{"compound": "zinc oxide(0001) surface", "space_group": "P63mc, hexagonal", "system": "O atom lying 0.95 Å under the outermost atom on one side of a 20.9 Å wurtzite slab, cut with steps in a 6.48 Å × 6.48 Å cell of angle 60°", "method": "r²SCAN", "remark": "may depend on the slab's thickness", "Bader charge [e]": -1.22, "shortest O-Zn distance [Å]": 1.879}
{"compound": "molybdenum(210) surface", "space_group": "Im-3m, cubic", "system": "15.5 Å slab with stepped termination, surface cell a = 3.15 Å, b = 14.09 Å, outermost Mo site", "method": "r²SCAN", "remark": "r2SCAN probably overstates the clean faces' magnetism", "Bader charge [e]": -0.12, "shortest Mo-Mo distance [Å]": 2.54}
{"compound": "cadmium(10-10) surface", "space_group": "P63/mmc, hexagonal", "system": "15.4 Å thick slab, cleaved between atomic layers 1.71 Å apart, reconstructed in a 2.96 × 11.61 Å surface cell, Cd atom 0.23 Å below the topmost atom", "method": "r²SCAN", "remark": "may depend on the slab's thickness", "Bader charge [e]": 0.03, "shortest Cd-Cd distance [Å]": 2.922}
{"compound": "gold(110) surface", "space_group": "Fm-3m, cubic", "system": "Au atom 2.42 Å beneath the outermost atom of a slab with a stepped cut, thickness 16.0 Å, in-plane cell 2.92 Å × 8.25 Å", "method": "r²SCAN", "Bader charge [e]": -0.02, "shortest Au-Au distance [Å]": 2.81}